Computed values

Ba2Mg(O2)3 (C2/c); r2SCAN+rVV10; calculated density: 5.20 g/cm³; cohesion energy: 4.57 eV atom⁻¹
ScNi3Os3P4 (P-6); DFT (PBEsol); calculated density: 10.80 g/cm³; DOS at EF: 0.40 per eV per atom
Mg3AlP3 (P2_1/c); r2SCAN meta-GGA; calculated density: 2.12 g/cm³; E_hull (compound itself excluded from the hull): 38 meV atom⁻¹; cohesion energy: 3.46 eV atom⁻¹
W2N3 (P6_3/mmc); r2SCAN meta-GGA; calculated density: 11.80 g/cm³; E_hull (compound itself excluded from the hull): 376 meV atom⁻¹; cohesion energy: 6.25 eV atom⁻¹; DOS at EF: 0.37 per eV per atom